Simulation summary

[revTPSS] cubic Si4GeC3 (P-43m, #215) (remark: doubtful: it includes the strain energy of another functional's geometry): energy of mixing from SiC and SiGe in the F-43m structure = 410.4 meV/atom